First-principles data

When Al7As4Sb3 (space group R3) (+0.8% uniaxial strain along [0001]) is calculated with mTASK, the directional harmonic mean hole mass ⟨1/m_h*⟩⁻¹ is 0.298 m_0.

We ran DFT (r2SCAN) on tetragonal ordered Ga0.5Al0.5Se (space group I4/mcm) and found that its directional harmonic mean hole mass ⟨1/m_h*⟩⁻¹ is 0.402 m_0.

We ran mBEEF on wurtzite boron phosphide and found that its directional harmonic mean hole mass ⟨1/m_h*⟩⁻¹ is 0.355 m_0.

We ran vdW-DF-C09 on tetragonal ordered Al0.8Ga0.2N (space group I-4m2) (remark: doubtful) and found that its directional harmonic mean hole mass ⟨1/m_h*⟩⁻¹ is 0.712 m_0.

We ran DFT (r2SCAN) on monoclinic ordered K2Na0.5Li0.5BP2 (space group Cm) (at 3 GPa) and found that its directional harmonic mean hole mass ⟨1/m_h*⟩⁻¹ is 1.074 m_0 and its median ħω of optical transitions is 4.711 eV.

We ran DFT-LDA on trigonal ordered Mg0.125Cd0.5Zn0.375S (space group P3m1) (+1.6% strain applied along the [0001] axis) and found that its directional harmonic mean hole mass ⟨1/m_h*⟩⁻¹ is 0.439 m_0.

When a 2D sheet of ordered HfS1.5Se0.5 is calculated with DFT (r2SCAN), the directional harmonic mean hole mass ⟨1/m_h*⟩⁻¹ is 0.243 m_0.

We ran DFT (r2SCAN) on trigonal SrNiSO6 (space group P312) (ε_biax = +1% in the (0001) plane, all other strains zero) and found that its directional harmonic mean hole mass ⟨1/m_h*⟩⁻¹ is 2.649 m_0, its E(ε) − E(0) is 2.343 meV per atom and its mean biaxial stress (tension positive) is 3.733 GPa.

When monoclinic Ge4H8N2S2 (space group C2/c) is calculated with DFT-LDA, the directional harmonic mean hole mass ⟨1/m_h*⟩⁻¹ is 2.294 m_0.

We ran DFT (r2SCAN) on tetragonal Y2SeO6 (space group I-42m) (-2% biaxial strain parallel to (110)) (remark: doubtful) and found that its directional harmonic mean hole mass ⟨1/m_h*⟩⁻¹ is 1.773 m_0.

We ran DFT (PBEsol) on orthorhombic ordered Ba0.5Sr0.5ZrO3 (space group Imm2) (-1% strain applied along the [100] axis) (remark: doubtful) and found that its directional harmonic mean hole mass ⟨1/m_h*⟩⁻¹ is 2.420 m_0.

When double perovskite strontium nickel tungstate (space group I4/m) (+2% strain applied along the [001] axis) is calculated with DFT (PBEsol) (remark: doubtful), the directional harmonic mean hole mass ⟨1/m_h*⟩⁻¹ is 0.777 m_0.

When monoclinic CuAgSc2S3Te (space group Cm) (keeping the CuAgAl2S3Te lattice) is calculated with DFT (PBEsol), the directional harmonic mean hole mass ⟨1/m_h*⟩⁻¹ is 0.731 m_0.

When trigonal MgAg2C2O6 (space group P-3) is calculated with DFT-LDA (remark: doubtful), the directional harmonic mean hole mass ⟨1/m_h*⟩⁻¹ is 2.074 m_0.

When orthorhombic Cd2MgS2Se (space group Imm2) is calculated with GLLB-SC, the directional harmonic mean hole mass ⟨1/m_h*⟩⁻¹ is 0.494 m_0.

We ran PBEsol+D4 on Cs2AuH5 (space group I4mm) (-1% biaxial strain in the (001) plane) and found that its directional harmonic mean hole mass ⟨1/m_h*⟩⁻¹ is 1.139 m_0, its E(ε) − E(0) is 0.221 meV per atom and its mean biaxial stress (tension positive) is -0.168 GPa.